DFT results

HSE06 hybrid DFT gives a (010)-oriented surface of ordered In$_{0.5}$Ga$_{1.5}$O$_3$ (P-1) (O termination above InGaO$_3$, from the bulk band edges) a CBM depth below vacuum of 3.95 eV.
r2SCAN+U predicts that the (10-1) surface of CrSiF6 (P-1) (ending in F over F and F, from the bulk band edges) has an IP of 5.65 eV.